Calculated properties

* Mg3ZnS2Te2 (Pmm2): GGA-PBEsol (remark: without LO-TO splitting) top optical phonon 342 cm⁻¹
* Ti2Se (P63/mmc), -2.4% biaxial strain in the (0001) plane: GGA-PBEsol density of states within about 0.2 eV of the Fermi level 0.526 states/eV per atom, energy relative to the unstrained cell 12.74 meV/atom, mean in-plane stress, positive in tension -5.319 GPa
* RhCu (P4mm): r2SCAN+SOC density of states within about 0.2 eV of the Fermi level 1.138 states/eV per atom
* MnCu2Al3 (Cmmm): MS1 density of states within about 0.4 eV of the Fermi level 0.318 states/eV per atom, largest spin moment on one atom 2.200 μB
* As2S5 (Fdd2): DFT-LDA lowest optical phonon at the zone centre (negative if imaginary) 40.26 cm⁻¹
* In5NP2As2 (R3m), -0.8% biaxial strain in the (0001) plane: r2SCAN meta-GGA lattice constant a 4.078 Å, lattice constant c 50.81 Å, density 5.446 g/cm³, mean distance to the nearest neighbour 2.455 Å, shortest distance from As to its first shell of neighbours 2.573 Å, longest distance from As to its first shell of neighbours 2.628 Å
* LaYBi2 (R-3m), -1% biaxial strain in the (10-10) plane: GGA-PBEsol calculated band gap 0.00 eV
* CaCu2In (Fm-3m): rSCAN volume 18.3 Å³ per atom